## ScFe3B2 [P6/mmm]
GGA-PBEsol results
formation enthalpy: -0.5 eV/atom